We ran MACE-MPA-0 (machine-learned potential) on AlZnIr2 (space group P4/mmm) and found that its volume is 13.8 A^3/atom.
We ran r²SCAN on Te substituting for Sb in Sr2SbBr (space group R-3m) (1 in 7) and found that its theoretical largest gap near EF is 1.413 eV and its theoretical energy separation between the highest filled and lowest empty states is 0.000 eV.
When the (110) surface of Co3Zn (space group P4/mmm) (5.3 Å film) is calculated with DFT-LDA, the WF is 5.01 eV.
When Al(Ga) in GaZnMn2 (space group P4/mmm) (on 1 of 8 sublattice sites) is calculated with r²SCAN, the electronic density of states near the Fermi level (within about 0.4 eV) is 0.551 states/eV per atom, the electron spin polarization in an energy window around EF is -36.02 %, the total spin moment ms of the cell is 50.25 μB and the largest local spin magnetic moment μ_spin is 3.371 μB.
When Ca(Sr) in ZnAg4Sr (space group P3m1) (on 1 of 9 sublattice sites) is calculated with HSE, the substitution energy E_sub is 0.11 eV.
When AlB2-type niobium diboride is calculated with r2SCAN-L, the electronic density of states near the Fermi level (within about 0.4 eV) is 0.352 states/eV per atom.
When WTi2 (space group I4/mmm) is calculated with r2SCAN+SOC, the heat of formation is 0.07 eV atom⁻¹.
When neutral Pb(Te) (site 4 of 4) in SnPb5Te6 (space group P2/m) (24-atom supercell, elemental reference states) is calculated with vdW-DF-C09 (remark: doubtful: it includes the strain energy of another functional's geometry), the formation energy is 2.24 eV.
When Al2Cu2CoPtTa2 (space group P-4m2) is calculated with r²SCAN, the electronic density of states near the Fermi level (within about 0.4 eV) is 0.341 states/eV per atom.
When neutral V(La) in Fe9YLa2 (space group R-3m) (36-atom host supercell) is calculated with GGA-PBEsol, the electronic density of states near the Fermi level (within about 0.4 eV) is 1.120 states/eV per atom, the electron spin polarization in an energy window around EF is -32.27 %, the total spin moment ms of the cell is 54.83 μB and the largest local spin magnetic moment μ_spin is 2.327 μB.
We ran GGA-PBEsol on Ta2W2Ru (space group I4/mmm) and found that its electronic density of states near the Fermi level (within about 0.4 eV) is 0.712 states/eV per atom.
When neutral Pt(i) in PtSe (space group P4_2/m) (32-atom simulation cell, Pt-rich chemical potentials) is calculated with SevenNet-l3i5 (machine-learned potential), the formation energy is 2.56 eV.
We ran GGA-PBEsol on Bi(Cd) (site 1 of 3) in Hg5Cd3Se8 (space group Pm) (on 1 of 6 sublattice sites) and found that its substitution energy E_sub is 1.47 eV.
We ran r2SCAN+D3(BJ)-ATM on Ba substituting for Lu in LuF3 (space group Pm-3m) (1 in 8) and found that its largest local spin magnetic moment μ_spin is 0.117 μB.
We ran BLYP on AgCuTl2Cl6 (space group I4/mmm) and found that its electronic density of states near the Fermi level (within about 0.4 eV) is 0.234 states/eV per atom.
When Al(Zn) in Zn3PdPt2Zr3 (space group P31m) (on 1 of 9 sublattice sites) is calculated with SevenNet-l3i5 (machine-learned potential) (remark: doubtful: it relaxed to a cell whose proportions differ from the given one's by over 8%), the substitution energy E_sub is -0.58 eV.
We ran r²SCAN on the (010) surface of Pd2Se3 (space group Pbcn) (6.5 Å film) and found that its mean nearest-neighbour (NN) spacing is 2.447 Å, its geometric slab thickness excluding atomic radii is 5.704 Å and its min. internuclear distance is 2.425 Å.
When SnRuLi2O6 (space group Pnn2) is calculated with MACE-MPA-0 (machine-learned potential), the volume is 11.3 A^3/atom.
We ran HSE on neutral Ag(Al) (site 1 of 2) in Al4Ag3 (space group R3) (28-atom simulation cell, Al-rich chemical potentials) (remark: doubtful: it includes the strain energy of another functional's geometry) and found that its formation energy is -0.14 eV.
When AlNi5(10-10) surface (space group P-62m) (film thickness 11.2 Å) is calculated with r2SCAN+rVV10, the electronic density of states near the Fermi level (within about 0.2 eV) is 0.969 states/eV per atom, the electron spin polarization in an energy window around EF is -58.17 % and the largest local spin magnetic moment μ_spin is 0.724 μB.
When Cr2As(100) surface (space group P4/nmm) (film thickness 7.0 Å) is calculated with r²SCAN, the magnetic moment is 1.34 μB/atom.
We ran HSE on Cd(Au) in AgAuPdCa (space group I-4m2) (on 1 of 8 sublattice sites) and found that its electronic density of states near the Fermi level (within about 0.4 eV) is 0.240 states/eV per atom.
When Bi2S2Se(010) surface (space group Immm) (film thickness 13.8 Å) is calculated with HSE, the surface energy is 0.19 J/m2.
We ran HSE on Ga4ZnAu3La2 (space group P-4m2) and found that its electronic density of states near the Fermi level (within about 0.4 eV) is 0.365 states/eV per atom.